DFT results

formula, space group, system, functional, remark, result
hexagonal Gd2O3, P-3m1, -, DFT-LDA, -, magnetic moment 2.80 μB/atom
Sc2Ni2O7, Fd-3m, "Ni-site Pd, 1 in 8", HSE06 hybrid DFT, -, lattice constant a 9.459 Å; mean distance from the doped site to its 6 nearest neighbours 1.941 Å; change in volume per atom 1.468 %
Pt3SeS5, Cm, -, rev-vdW-DF2, doubtful: it includes the strain energy of another functional's geometry, formation energy -0.47 eV/atom
Li9NS3, Pm-3m, "Li-site Cd (8-fold site), 1 in 36", HISS, -, calculated widest gap near the Fermi level 2.731 eV; calculated gap between filled and empty levels 1.050 eV; net spin moment of the cell 1 μB; largest spin moment on one atom 0.106 μB
ordered In0.6Al0.4P, C2/m, "Al-site Si, 1 in 6", r2SCAN meta-GGA, "doubtful: the cells may differ in a second way, such as a distortion that only some of them made, so their differences needn't come from the stated change", density of states within about 0.4 eV of the Fermi level 0.233 states/eV per atom
Sc4Rh2NiGa, R-3m, -, DFT (PBEsol), -, formation energy -0.75 eV/atom
LiAgMoO4, I-4, "(100) surface, 7.6 Å film", r2SCAN meta-GGA, -, surface energy 0.33 J/m2
Ti3Nb3Ge4, C2, "Ga substituting for Ge (site 2 of 3), 1 in 12", r2SCAN meta-GGA, -, lattice constant a 9.638 Å; lattice constant b 9.674 Å; lattice constant c 3.496 Å; mean distance from the doped site to its 9 nearest neighbours 2.663 Å; change in volume per atom -0.035 %
Sr2CaAg2Al7, C2/m, "Al-site Zn (6-fold site), 1 in 21", HSE06 hybrid DFT, -, substitution energy 0.22 eV
Ba2Au3Cu, Fmmm, "neutral Au monovacancy (site 2 of 2), 36-atom cell", BEEF-vdW, -, density of states within about 0.4 eV of the Fermi level 0.405 states/eV per atom
Pd3Te2, Ibam, -, DFT (PBEsol), -, density of states within about 0.2 eV of the Fermi level 0.622 states/eV per atom
AuNi3In, C2/m, -, TM, doubtful: it includes the strain energy of another functional's geometry, formation energy 0.02 eV/atom